Computed values

[DFT-PBE] TmFe₂Ni (P6₃/mmc): volume = 14.7 Å3/atom